First-principles data

Compound & Symmetry & Functional & Result \\
\hline
UK$_{3}$Br$_{6}$ & P2$_{1}$/c, monoclinic & HSE06 & largest magnitude of the magnetisation integrated over one U-centred atomic sphere 2.78 μB \\
Cr$_{4}$Bi$_{3}$LaO$_{12}$ & Pm, monoclinic & r²SCAN+U & enthalpy of formation -2.19 eV per atom \\